NpH$_{3}$CPO$_{5}$ (P$\bar{1}$)
functional: r2SCAN+rVV10
bulk-to-shear modulus ratio: 1.67
longitudinal sound velocity: 3.40 km/s
shear wave velocity: 1.96 km/s
Debye velocity: 2.18 km/s
Debye temperature: 276 K
κ$_{min}$: 0.74 W/mK

Ni$_{5}$AlSi (P4/mmm)
functional: DFT-r2SCAN
remark: metallic, and in good metals electrons carry most of the heat
bulk-to-shear modulus ratio: 2.39
longitudinal sound velocity: 6.50 km/s
shear wave velocity: 3.37 km/s
Debye velocity: 3.77 km/s
Debye temperature: 499 K
κ$_{min}$: 1.5 W/mK

CuMgSnS4 (Imma)
functional: DFT-r2SCAN
bulk-to-shear modulus ratio: 2.74
longitudinal sound velocity: 5.23 km/s
shear wave velocity: 2.59 km/s
Debye velocity: 2.91 km/s
Debye temperature: 320 K
κ$_{min}$: 0.79 W/mK

Sr2CaAl2As4 (C2/m)
functional: r2SCAN+rVV10
bulk-to-shear modulus ratio: 1.68
longitudinal sound velocity: 4.60 km/s
shear wave velocity: 2.65 km/s
Debye velocity: 2.94 km/s
Debye temperature: 300 K
κ$_{min}$: 0.65 W/mK